Within r2SCAN meta-GGA, neutral V_Y (site 2 of 2) in NbO₈TaY₂ (C2) (24-atom cell) is found to have a total magnetization of the cell of 3 μB and a maximum site-projected spin moment of 0.557 μB.
Within PET-OMat-S+D3(BJ) (machine-learned potential), CaMgSi (010) (Pnma) (8.8 Å film) is found to have a surface formation energy of 1.23 J/m^2.